Compound & Space group & Theory & Remark & Degree of spin polarisation around E$_{F}$ [%] & Highest spin magnetic moment among all atomic sites [μ_B] \\
\hline
MnRu$_{3}$B$_{2}$C$_{2}$ & P-6m2, no. 187 & PBEsol & doubtful & -30.41 & 1.136 \\